Ru(0001) with 1.0×10¹⁴ Cl/cm² on its terrace, etch step *RuO2 + *Cl → RuO2Cl(g) (the Ru is an adatom, and takes Cl from the terrace), 1.01 nm² cell / r2SCAN+rVV10 (remark: not checked against measurements; the open-shell product is less sure) / reaction energy with the separated products as the final state 5.63 eV / product desorption energy from the most stable adsorption geometry found 5.00 eV